Al7Cu2Y2Ca (C2/m, No. 12), neutral carbon at an interstitial site, 36-atom host supercell by DFT (PBEsol) => density of states within about 0.4 eV of the Fermi energy 0.362 states/eV per atom
NiYP2 (I-4m2, No. 119), arsenic at the phosphorus position, site fraction 1/18 by DFT (r2SCAN) => density of states within about 0.4 eV of the Fermi energy 0.322 states/eV per atom